With PBE, we obtain for Li2Mn3S4 [I-42m] a volume of 19.6 Å³/atom.